Simulation summary

transition-state theory on optB88-vdW//r2SCAN+rVV10 gives H2 adsorbed on O-Ru(CO)3(tmm·H)* on amorphous Al2O3 (7.2 OH nm⁻²) formed by chemisorption of Ru(tmm)(CO)3 at a surface O-H site (cell footprint 1.11 nm², gas pressure set to 10 Pa) (remark: not checked against measurements; one patch of a glass that a learned potential made; the precursor's own reaction is doubtful; the slab has a lower form) a log10 of the fractional coverage of physisorbed or chemisorbed intact molecules in equilibrium with the gas at 250 °C, not counting reactions of -7.2.